Simulation summary

According to r²SCAN+rVV10, anatase-phase TiO2 (epitaxial (112) film, 0% in-plane biaxial strain, I41/amd symmetry) (remark: not checked against measurements) has a proportion of the valence band edge derived from oxygen states of 0.97 and a Ti contribution to the conduction band minimum of 0.98.
At the ωB97M-V//ωB97X-D3(BJ) level, the reaction Ti(NH2)3⁺(g) → Ti(NH2)2⁺(g) + NH2(g) (remark: not checked against measurements) shows a dissociation energy at 0 K of 3.91 eV.
According to PBEsol ΔSCF on r²SCAN+rVV10 geometries, a C atom (in a molecule with no bond to the surface; bonded to 3 H and C; one of 3 alike) of intact adsorbed GaEt3 on a-SiO2 (4.1 Si-CH3/nm²) (surface concentration Γ = 0.69 nm⁻²) (remark: not checked against measurements; one small patch, and a learned potential made the glass) has a ΔBE(C 1s) vs. C bonded to 3 H and C in GaEt3(g) of -1.22 eV.
According to r²SCAN+rVV10//rev-vdW-DF2, the reaction NiCp(NO)* + H* → Ni(NO)* + CpH* on Ni-terminated δ-Ni2Si(100) (axes b < a < c) (remark: this method puts whole depositions too far uphill) has a Δ_rE for separately adsorbed species of -0.08 eV.
At the RPA+rSE@PBEsol//r²SCAN+rVV10 level, AlMe2Cl adsorbed on AlN(0001), with NH2 on three in four of the top Al atoms and NH3 on the rest (non-dissociative adsorption, θ = 1.00 nm⁻²) (remark: not checked against measurements; the slab has an unscreened polarization field; counts from the monomer, though the vapour can be largely dimers) shows an E_ad (negative values indicate attraction to the surface) of -1.31 eV.
At the r2SCAN meta-GGA level, the Cl interstitial (Cl(i)) in tetragonal Ru2Al3 in I4/mmm, #139 shows an Ω_rel (supercell size: 245 sites) of 21.9 Å^3, a minimum interatomic distance between the defect atom and Al of 2.17 Å and a Bader charge of the Cl defect atom of -1.05 e.
According to RPBE + a wind-force scattering model, the jump of one host Ta atom into a neighboring Ta vacancy in Ta2Si in I4/mcm (3.26 Å jump with fractional vector 0.5, 0.17, 0) (remark: the same calculation in r2SCAN missed its lab check; its sign is often wrong in transition metals) has a wind effective charge–resistivity product K for current along the hop direction (negative if the atom is pushed with the electrons) of -72 μΩ·cm.
At the rev-vdW-DF2 level, adsorbed CH3N(CH)CHCN(CH3)CH3 on Co(0001) shows an adsorbate net charge from Bader charge analysis of -0.84 e, a ΔΦ_ads at an area of 0.85 nm² per adsorbate of -1.73 eV and a highest harmonic vibrational frequency of the adsorbate of 3033 cm⁻¹.
According to TASK on r²SCAN geometries, SiGe (F-43m) at a substitutional B doping level of 8.7×10²⁰ cm⁻³ (Ge-site dopant fraction x = 3.7%) (neutral dopants arranged periodically in an ordered alloy, fixed undoped r2SCAN cell, without spin-orbit interaction) (remark: not checked against measurements) has a Fermi velocity relative to that of the undoped band, corrected for supercell zone folding of 0.99, an unfolded-band spectral weight at k_F of 99 %, a fraction of the band's weight on boron at the Fermi surface of 1.7 % and a percentage contribution of the replaced atom to the undoped band at the Fermi level of 2.2 %.
At the LC-ωPBE-D3(BJ)/SMD//B3LYP-D4 level, the Si–C bond-breaking reaction of Si(OH)3-CH2SiH3 (a cluster modeling SiC or SiCO) with NH2O⁻ in water (1 M etchant, 3 more waters treated explicitly, associative channel) (remark: this method missed its lab check; the change with temperature is unreliable; B3LYP-D4 and ωB97M-V disagree, so the saddle may be misplaced) shows a log10(k_Eyring/s⁻¹) per bond at 80 °C with 1 mol/L etchant of -8.1.
According to r²SCAN+rVV10, the ligand transfer F* + SiCl4 → Cl* + SiFCl3, which hands Cl to a top Hf atom (originally bonded to 5 F and 3 O; already with 2 Cl in place of as many F; already 2.8 Å from its original site) on F-terminated m-HfO2(-111) (18.3 F nm⁻²) (surface area of 1.31 nm² per cell) (remark: the starting surface has a lower form; the surface is metastable, as it has a lower form) has a zero-point energy contribution to the activation energy from the adsorbed state of 0.00 eV, a ΔZPE of the transition state relative to the separated reactants of 0.02 eV and a ZPE correction to E_ads before reaction of 0.02 eV.
At the rev-vdW-DF2 level, the Ru(10-15) surface reaction Cp → cyclo[CCHCHCHCH] + H (all species adsorbed) (remark: not checked against measurements) shows a Δ_rE for separately adsorbed species of -0.31 eV.
According to LAK on r²SCAN geometries, an O atom (bonded to 2 Ga and 1 Zn; 2.79 Å from the defect) at an O vacancy holding two H (charge 0; as two H on metals; the missing O was bonded to 2 In and 1 Ga; nearest metals Ga at 1.7 Å, In at 2.0 Å, In at 2.4 Å, Ga at 3.3 Å and Zn at 3.8 Å) in amorphous InGaZnO4 of low density (4.75 g/cm³) (remark: such values missed their lab check; a learned potential made the glass; the sign means little, as η is near 1) has a ¹⁷O C_Q of 4.47 MHz.
At the r2SCAN meta-GGA level, the Ti interstitial (Ti(i)) in CuAu-I Ga0.5Al0.5As (ordered alloy) shows a titanium Bader net charge at a total defect charge of +2 of 1.21 e and a titanium Bader net charge at a total defect charge of +1 of 1.04 e.
According to ωB97M-V/SMD//B3LYP-D4, the aqueous cleavage of the Ge-Ge bond of GeH2F-GeH3 (a cluster model of germanium) by water (3 further explicit waters, in pure water, associative path) (remark: this method missed its lab check; the change with temperature is unreliable; ωB97M-V's barriers for Ge and SiGe are far above those from measured etch rates) has an effective activation Gibbs energy at 80 °C (maximum rise above the lowest preceding minimum, reactants included) of 158.7 kJ/mol, a base-10 logarithm of the per-bond Eyring rate (s⁻¹) in neat water at 80 °C of -10.6, an effective activation Gibbs energy at 160 °C (maximum rise above the lowest preceding minimum, reactants included) of 171.8 kJ/mol and a base-10 logarithm of the per-bond Eyring rate (s⁻¹) in neat water at 160 °C of -7.8.
At the r²SCAN+rVV10//rev-vdW-DF2 level, a (110) slab of tetragonal WSi2 (tungsten silicide) in I4/mmm, #139 (axes: 3.2 × 3.2 × 7.9 Å) (remark: not checked against measurements) shows a γ_surf of 2.73 J/m2.